First-principles data

Ta$_3$SeCl$_7$ [P3m1]; r²SCAN+rVV10; formation energy -1.53 eV per atom
Cs4IO5 [I4]; r²SCAN+rVV10; formation energy -1.30 eV per atom
Ti$_8$U$_3$CaO$_{24}$ [P$\bar{1}$]; r²SCAN+U; formation energy -3.41 eV per atom
PdRh$_5$Ti$_6$ [Immm]; r2SCAN meta-GGA; formation energy -0.74 eV per atom
GaPd$_3$Ca$_4$ [Pmm2]; r2SCAN meta-GGA; formation energy -0.65 eV per atom
Cs$_3$N$_4$H$_{12}$F$_3$ [I$\bar{4}$3d]; r2SCAN meta-GGA; formation energy -1.04 eV per atom
In$_5$Pd$_2$Hf$_4$ [P2/m]; r2SCAN meta-GGA; formation energy -0.41 eV per atom
VTiCl$_6$ [P$\bar{3}$1m]; r²SCAN+U+rVV10; formation energy -1.67 eV per atom